{"formula": "SrIrNi", "sg": "Imma", "case": "-1.6% uniaxial strain along [100]", "xc": "DFT-r2SCAN", "density of states N(E) averaged over approximately E_F ± 0.2 eV [states/eV per atom]": 0.636, "total energy per atom referenced to zero strain [meV per atom]": 1.895, "σ (uniaxial, tension positive) [GPa]": -2.488}